1. an adlayer of CH on Mo/Si-terminated tetragonal MoSi2(110), 1.25 nm² cell: rev-vdW-DF2 (remark: not checked against measurements; the surface itself rearranges) mean formation energy per adsorbate (8.8 per nm², against CH4(g) and H2(g)) 1.47 eV
2. elementary step P2_ads → 2 P_ads at the Al-terminated Al₃Ti(110) surface: harmonic transition-state theory on RPBE//rev-vdW-DF2 log10 of the forward rate constant in s⁻¹ (200 °C) 7.9, log10 of the forward rate constant in s⁻¹ (300 °C) 8.8, log10 of the forward rate constant in s⁻¹ (400 °C) 9.4, log10 of the backward rate constant in s⁻¹ (300 °C, per site at unit coverages) 10.7
3. gaseous SnEt2⁻, doublet, anion of: diethyltin: ωB97X-D3(BJ) zero-point energy 3.476 eV
4. α-cristobalite SiO₂(101) slab terminated with F at an areal density of 4.9 nm⁻², etch step (*O)3SiF + CH3F(g) → (*O)2SiF2 + *OCH3 (CH3F breaking the Si-O back bond), 1.63 nm² supercell: HSE06-D3(BJ)//r2SCAN+rVV10 (remark: not checked against measurements) adsorption energy before reaction (negative if bound) -0.23 eV, reaction energy (from the separated reactants to the product) 0.27 eV
5. aluminum nitride in P6₃mc, recoiling N atom, WZ, 4 bonds to Al, 192-atom cell, 0 K, knock-on ≈3° off [11-20], 38° from head-on with a bonded atom, impact parameter b = 0.2 Å to N 3.1 Å ahead: r2SCAN molecular dynamics farthest excursion of the struck atom (after a recoil of 11.9 eV) 1.51 Å, farthest excursion of the struck atom (after a recoil of 14.3 eV) 1.73 Å, farthest excursion of the struck atom (after a recoil of 17.2 eV) 2.29 Å, farthest excursion of the struck atom (after a recoil of 18.8 eV) 2.85 Å, farthest excursion of the struck atom (after a recoil of 20.6 eV) 3.73 Å
6. MFM capacitor at V = 0 (film: Pca21 Hf₀.₅Zr₀.₅O₂ (001), both electrodes: TiC (111) with Ti termination), 8 cation monolayers, chemically ordered, rocksalt TiC epitaxially strained to the ferroelectric, atomically sharp interfaces, monodomain, P referenced to the Fm-3m fluorite phase: r2SCAN+rVV10 (remark: not checked against measurements; the film became distorted at an interface) out-of-plane electric field in the film (negative if it opposes the polarization) -1.5 MV/cm
7. tantalum nitride in P-62m, oxygen diffusing interstitially, via kick-out of N by O, along the fastest direction [001], p(O₂) = 1 bar, assuming a dilute solution and no compound formation: PBEsol + harmonic transition-state theory on rescaled r2SCAN geometries and vibrations (remark: not checked against measurements; a lower path may have been missed; beyond the dilute limit, so only a formal value) log10 of the permeability in atoms/(m s) (100 °C) -16.8, log10 of the permeability in atoms/(m s) (400 °C) -1.1, log10 of the permeability in atoms/(m s) (800 °C) 6.2
8. displacement of one H₂O from [Ru(H₂O)₆]²⁺(aq) by SO₄²⁻(aq) to form [Ru(SO₄)(H₂O)₅](aq), ligand, in any protonation state: sulfate: LC-ωPBE-D3(BJ)/SMD//B3LYP-D4 with no outer waters (remark: the same calculation in ωB97M-V/SMD missed its lab check; the method's mean absolute error on like measurements is 8.8 log units; a structure keeps a stray imaginary mode) log10 of the binding constant at 25 °C 11.6
9. CH₂NCH₂* → CH₂N* + CH₂* on N/Ti-terminated TiN(100): r2SCAN+rVV10//rev-vdW-DF2 (remark: not checked against measurements) reaction energy (each species adsorbed separately) 1.09 eV
10. zircon (ZrSiO₄), vacant zirconium site, charge +1, spin 1/2, about C1 symmetry, nucleus: O with 1 Si at 1.63 Å and 2 Zr at 2.11 to 2.32 Å, 2.77 Å from the atom with the most spin: DD-PBE0 on HSE06 geometries (remark: the state is in doubt; the sign means little, as η is near 1) quadrupole coupling eQVzz/h of ¹⁷O 2.83 MHz
11. gaseous ZnMe(OSiMe3)⁻, doublet, anion of: methyl(trimethylsiloxo)zinc: ωB97X-D3(BJ) (remark: the ion is at best metastable) Zn-C distance (center to ligand) 2.041 Å, Zn-O distance 1.929 Å, C-Zn-O angle 120 degrees
12. ordered Hf₀.₅Zr₀.₅O₂ in P2₁, bismuth atom occupying a zirconium lattice site, atomically ordered alloy, growth limit most favourable to defect formation, bismuth and zirconium chemical potentials of -1.56 and -9.04 eV, respectively, measured from the elements: r2SCAN with HSE06 band edges (remark: not checked against measurements) formation energy with Fermi level at valence band top (charge +1) -0.54 eV, formation energy with Fermi level at valence band top (charge 0) 1.41 eV, formation energy with Fermi level at valence band top (charge -1) 3.31 eV, formation energy with Fermi level in mid gap 0.45 eV